CuMg2O3 in C2/m by HSE06 -> volume 9.4 Å³/atom
FeO(OH) in P-1 by r2SCAN+U -> bulk modulus 88 GPa [experimental value: FeO(OH) (goethite, Pnma): bulk modulus 129 GPa (powder, 298 K, synchrotron XRD)]
LiYMgTe3 in P6322 by r2SCAN+rVV10 -> bulk modulus 50 GPa
(10-14)-oriented CuMnS2 surface in R3m by r2SCAN -> surface energy 0.46 J/m2
CsRh2In2 in P4/nmm by r2SCAN+rVV10 -> volume 25.0 Å³/atom
Sn2SbTe in R-3m by RPBE (remark: on (0001)) -> potential of zero charge in RPBE -0.02 V, double layer's capacitance in RPBE 13.4 μF/cm²
(101)-oriented NaBiSe2 surface in P41212 by r2SCAN -> surface energy 0.25 J/m2
Zn3Ti2O7 in Cmc21 by HSE06 -> calculated least direct gap 4.31 eV
Ag3SiTe3 in P-3 by r2SCAN+rVV10 -> volume 28.2 Å³/atom
MgB4 in Pnma by r2SCAN -> mean surface energy of the equilibrium shape 2.10 J/m², share of the equilibrium shape on its main form of face 32 %, flatness of the equilibrium shape 1.26, elongation of the equilibrium shape 1, sphericity of the equilibrium shape 0.94, formation energy of a 5 nm particle -0.026 eV per atom
Th2RhP in Cmcm by r2SCAN -> formation energy -1.29 eV/atom
KCuS in Pnma, neutral Cu vacancy by r2SCAN -> change of the net moment by a vacancy 0.62 μB
Mg2ZnTe3 in Cmc21 by HSE06 -> calculated band gap 2.95 eV
Mg6ScZr5N12 in I-4m2 by r2SCAN -> volume 11.4 Å³/atom
Al2IrO6 in P42/mnm by r2SCAN -> volume 9.5 Å³/atom
(02-21)-oriented BaZnO2 surface in P3121 by PBEsol -> surface energy 0.85 J/m2
SrAs2O6 in P-31m by HSE06 -> formation energy -1.82 eV/atom
BaSrZnTeO6 in R-3 by r2SCAN+rVV10 -> shear modulus 52 GPa, Young's modulus 136 GPa
Li2BeO2 in I-42d by r2SCAN -> magnetic moment 0.00 μB/atom
MnIrSe in F-43m by r2SCAN -> largest atomic moment 3.85 μB, magnetisation 0.00 T, size of the spin polarisation at Fermi level 0.00 %, lead of parallel spins over the best other order -32 meV per magnetic atom
YCoNi3B in P6/mmm by r2SCAN -> density 7.47 g/cm³, energy above competing phases 43 meV/atom, cohesive energy 5.21 eV/atom, states at Fermi level 0.45 per eV per atom
Ti4NbC4N in I4/m by r2SCAN -> volume 10.2 Å³/atom
MgAl2GeP4 in Pmn21, Si substitutional on P (SiP) by r2SCAN, against HSE06's band edges -> dopant acceptor level above the valence-band top 1.07 eV, defect's deepest level, from the nearer band edge 0.99 eV
Ba31YO31N in P4mm by r2SCAN0 -> calculated band gap 3.01 eV
Y2Zr5O13 in P1 by a learned potential, on a structure that the potential relaxed and DFT didn't -> volume by a learned potential, on a structure that it relaxed and DFT didn't 11.86 Å³ per atom, formation energy by a learned potential, on a structure that it relaxed and DFT didn't -3.881 eV per atom, energy above rivals by a learned potential, on a structure that it relaxed and DFT didn't 6 meV per atom
HfGe in Pnma, (001) surface by r2SCAN -> surface energy 1.34 J/m2
(001)-oriented RbReO4 surface in Pnma by r2SCAN+rVV10 -> ionization potential 8.08 eV
Tl23Cu8RuBr48 in P-1 by r2SCAN+U+rVV10 -> shear modulus 8 GPa, Young's modulus 22 GPa
LiNiCuZnSb2 in I212121 by r2SCAN -> shear modulus 37 GPa, Young's modulus 96 GPa
SrSiC3 in P6/mmm by r2SCAN -> shear modulus 64 GPa, Young's modulus 161 GPa
Ni3Rh2 in Immm by r2SCAN -> volume 12.1 Å³/atom
K2MgSn in Cmcm by r2SCAN -> formation energy -0.24 eV/atom